Calculated properties

transition-state theory on HSE06-D3(BJ)//r²SCAN+rVV10 gives the etch step Cl2(g) → Cl (on the site's neighbour Ge) + Cl (on the site's own Si), with the surface's Si-Ge parted (the first reaction of Cl2 near the Si-Si back bond of (*Ge)(*GeH)(*Si)SiH) on H-terminated Si0.5Ge0.5(100)-(2×1) with one H per dimer atom (at a site with one Si that starts bonded to H at 1.49, Si at 2.36, Ge at 2.40 and Ge at 2.45 Å, 1.22 nm² cell) (remark: r2SCAN+rVV10 missed its lab check on barriers; another bond may react more easily; one random arrangement of the alloy) a log10 of the forward rate per vacant site (s⁻¹) from the gas at a reactant partial pressure of 1 Torr and 25 °C of -2.4, a log10 of the forward rate per vacant site (s⁻¹) from the gas at a reactant partial pressure of 1 Torr and 250 °C of -0.1, a log10 of the forward rate per vacant site (s⁻¹) from the gas at a reactant partial pressure of 1 Torr and 600 °C of 1.3, a log₁₀ of the surface reaction rate constant k (s⁻¹) from the adsorbed state at 25 °C of 3.4, a log₁₀ of the surface reaction rate constant k (s⁻¹) from the adsorbed state at 250 °C of 7.3 and a log₁₀ of the surface reaction rate constant k (s⁻¹) from the adsorbed state at 600 °C of 9.3.
rev-vdW-DF2 gives SiH2I2* dissociation to SiH2I* + I* over Si-precovered, Si-terminated tetragonal WSi2(112) (14.5 adatoms/nm²) (1.24 nm² cell) (remark: this method missed its lab check on clean surfaces' barriers; the barrier may be far too high, as the path may not begin at the reactant's lowest pose; the search may have missed a lower arrangement of the layer) an apparent activation energy relative to the gas-phase reactant of -0.49 eV and an ETS(covered) − ETS(clean), both relative to the gas phase of -0.02 eV.
r²SCAN predicts that the Nb_W–O_Se center in 2H-tungsten diselenide (2H polytype, at the measured lattice, charge -1, Cs symmetry, atom: the defect's O, with 2 W and 1 Nb as neighbours) has an on-site force constant along the stiffest axis (all other atoms fixed) of 15.2 eV/Å², an on-site force constant along the intermediate principal axis (all other atoms fixed) of 13.7 eV/Å² and a self-force constant along the softest principal axis with the rest of the lattice frozen of 12.4 eV/Å².
r²SCAN predicts that Be_N in zirconium nitride [Fm-3m] (remark: not checked against measurements) has a heat of solution of beryllium (references: bulk Be, N2) of 4.81 eV.
DD-r²SCAN gives the Sn_Hf–W_Hf center in monoclinic hafnium oxide (in its lowest form at each charge) (remark: its two charges lie on unlike sites or axes; not checked against measurements) an E(2+/+) - E_VBM of 3.27 eV, a pressure coefficient of ε(+2/+1) − EV of 3 meV/GPa and a d[EC − ε(+2/+1)]/dP of 5 meV/GPa.
HSE06 predicts that the Y_Zr–Y_Zr center in zirconium silicate [I4_1/amd] (in its lowest form at each charge) (remark: the spin is unsure; not checked against measurements) has a relaxation volume in charge state 0 of 18.0 Å3.
r²SCAN predicts that an O atom (bonded to 4 In; 3.16 Å from the defect) at interstitial H (charge +1; as a hydroxyl; nearest metals Zn at 2.4 Å, In at 2.5 Å, Zn at 2.5 Å, In at 2.9 Å and Zn at 3.1 Å) in non-crystalline In-Zn oxide of metal composition In:Zn = 2:1 (remark: not checked against measurements; a learned potential made the glass; without the cell's charged background, about 0.2 eV higher per unit of positive charge; with the core hole its sign may differ) has an initial-state O 1s core-level shift (CLS) from the mean O binding energy in the defect-free film of -0.69 eV and an O 1s binding energy shift in the initial-state approximation, relative to the same atom without the defect of 0.19 eV.
ωB97X-D3(BJ) gives gas-phase abstraction from Al(C2H5)3 by NH2 to form Al(C2H4)(C2H5)2 and NH3 a partial atomic charge (Hirshfeld) on Al in product 1 of 0.48 e, a N–H internuclear separation for the new bond in the second-listed product of 1.01 Å, a second-product Mayer bond order for the newly created N–H bond of 1.00 and a charge on the nitrogen centre in the second product by Hirshfeld partitioning of -0.33 e.
r²SCAN+rVV10 gives the band of the umbrella of CH3 bonded to C (4 modes per cell) at the reacting site after the step SiH3(NiPr2) → SiH3* + NiPr2* on bare Mo(110) (1.1 nm² cell) (remark: such values missed their lab check in r2SCAN+rVV10; the product may have lower forms) a harmonic frequency ω of the band's lowest-frequency mode of 1363 cm⁻¹ and a maximum harmonic wavenumber among the band's modes of 1392 cm⁻¹.
r²SCAN gives silicon nitride [P31c] (α-Si3N4-type structure, in shear on (0001) along [11-20], other stresses relaxed) (remark: the indices depend on the axes' setting, which may be turned 180° about c from the usual one) a shear-induced dilatation at 21% shear strain of -1.1 %, a shear-induced dilatation at 24.5% shear strain of -1.4 %, a shear-induced dilatation at 28% shear strain of -1.7 %, a shear-induced dilatation at 31.5% shear strain of -1.9 %, a shear-induced dilatation at 35% shear strain of -1.8 % and a shear-induced dilatation at 36.8% shear strain of -1.4 %.
r²SCAN on HSE06 geometries gives the O_P–Si_Ga center in zinc-blende gallium phosphide (charge +1, spin 1/2, about Cs symmetry, nucleus: Ga with 4 P at 2.36 to 2.37 Å, 3.78 Å from the atom with the most spin, mean of 2 alike) (remark: this charge is never the stable one; the isotropic part lacks core polarization; in a test radical the isotropic part was over 25% off the all-electron value) an A_iso(⁶⁹Ga) of 72.1 MHz and an anisotropic part (A∥ − a_iso)/2 of the ⁶⁹Ga hyperfine interaction of 3.81 MHz.
rev-vdW-DF2 predicts that cyclo[C(CH2)CCCHCH] adsorbed on Al-terminated D023-ZrAl3(110) (remark: this method missed its lab check) has a ΔEf [CH4(g)/H2(g) reference] of 6.55 eV.
HISS predicts that the Ge_Si–H_i center in low quartz (silica) (net spin 0 μB at charge +1 and 1 μB at charge 0) (remark: it has rearranged away from the named sites; one charge is never the lowest (negative U); one vibration describes it poorly; such barriers missed their lab check, and real ones can be far lower) has an Eb,n (classical, CC diagram, q = +1 before capture) of 0.13 eV, a Marcus activation energy for electron capture by the defect in charge state +1 of 0.00 eV, a classical hole capture barrier at charge 0 from the configuration coordinate diagram of 1.72 eV and a Marcus barrier for hole capture in charge state 0 of 0.57 eV.
r²SCAN predicts that the F_O–Si_La center in hexagonal lanthanum oxide (charge +2, at a 6-fold site of O, Cs symmetry, local vibrational mode: the highest of 4) has a mode kinetic energy fraction on the defect Si of 0.47, a fractional contribution to the mode's kinetic energy from the larger contributor of 2 oxygen atoms 1.65 Å from the defect's silicon of 0.33, a fractional contribution to the mode's kinetic energy from the smaller contributor of 2 oxygen atoms 1.65 Å from the defect's silicon of 0.16 and an inclination to the c axis of the motion of the silicon atom in the defect of 88 degrees.
HSE06 predicts that the Fe_Ga–S_O center in monoclinic gallium oxide (in its lowest form at each charge) (remark: not checked against measurements) has an acceptor ionization energy (0/-) of 3.57 eV, a pressure coefficient of ε(0/-1) − EV of 18 meV/GPa and a d[EC − ε(0/-1)]/dP of 29 meV/GPa.
PBEsol on HSE06 geometries gives the Mn_Ga–Sn_Ga center in alpha-gallium nitride (charge +1, spin 2, about C1 symmetry, nucleus: Ga with 4 N at 1.94 to 1.95 Å, 3.11 Å from the atom with the most spin) a ⁶⁹Ga nuclear quadrupole coupling eQV_zz/h of -3.59 MHz and a Voronoi spin population of the atom of 0.015 electrons.
HSE06 on r²SCAN geometries gives an In atom (bonded to 6 O; 2.79 Å from the defect) at two interstitial H from a split H2 (charge 0; as one H on metal and a hydroxyl; the metals nearest to either H are Zn at 1.7 Å, Zn at 1.8 Å, Zn at 2.2 Å, In at 2.6 Å and In at 2.8 Å) in amorphous In-Ga-Zn oxide (In:Ga:Zn = 2:1:3) (remark: such values missed their lab check, which had only other elements; a learned potential made the glass) a nuclear quadrupole interaction constant C_Q(¹¹⁵In) of -382 MHz.
B3LYP-D4/C-PCM predicts that the first intermediate along the aqueous F⁻-mediated breaking of the Si-Si bond in Si(OH)3-SiH2SiH3 (model cluster for silicon) (3 further explicit waters, etchant at 1 mol/L, associative path; at this point: adduct) has an internuclear distance of the scissile Si–Si bond to the leaving group of 2.355 Å, a new-bond length d(Si–F) of 1.779 Å and a bond angle between the newly attached and departing groups of 86 degrees.
ωB97M-V/C-PCM//B3LYP-D4 with no outer waters gives C2H3N3 binding to [Mn(C2H3N3)(H2O)5]²⁺ in water (giving [Mn(C2H3N3)2(H2O)4]²⁺ + H2O) (ligand, in any protonation state: 1,2,4-triazole) (remark: the same calculation in ωB97M-V/SMD missed its lab check) a log10 K_assoc at T = 25 °C of 1.1.
RPBE//rev-vdW-DF2 gives the reaction Si3H8* → SiH3SiH2SiH2* + H* on Co/Si-terminated CoSi(100) precovered with 3.4 CO per nm² (1.17 nm² cell) (remark: the clean surface's value is doubtful; the top lies below the separated reactants or products) an ETS(covered) − ETS(clean), both relative to the gas phase of 0.94 eV.
PBEsol gives Pd_Mg in periclase (magnesium oxide) (neutral, 2 unpaired electrons) a d_Pd–O (6 nearest O) of 2.20 Å and a radial force constant kr between Pd and each of its 6 nearest O neighbours of 5.3 eV/Å².
PBEsol on rescaled r²SCAN geometries gives Ar at a vacancy trap site in ruthenium [P6_3/mmc] (vacancies in equilibrium, under 1 bar of Ar, if no compound forms) (remark: not checked against measurements) a log10 of the equilibrium concentration of dissolved Ar in atoms per host atom at 100 °C of -122.9, a log10 of the equilibrium concentration of dissolved Ar in atoms per host atom at 400 °C of -70.9 and a log10 of the equilibrium concentration of dissolved Ar in atoms per host atom at 800 °C of -46.7.
rev-vdW-DF2 gives CH2CCHC/Ir(100) a sum of net atomic Bader charges over the adsorbate of -0.56 e, a work function change upon adsorption at one adsorbate per 1.19 nm² of -0.56 eV and a highest harmonic wavenumber of the adsorbate of 3027 cm⁻¹.
r²SCAN gives Zr on Si's site in NbSi2 [P6222] (rich limits set by the pure elements or spontaneous vacancies, ignoring other compounds) (remark: not checked against measurements) a heat of solution of bulk zirconium at the Nb-rich limit of 1.06 eV and a heat of solution of bulk zirconium at the Si-rich limit of 1.86 eV.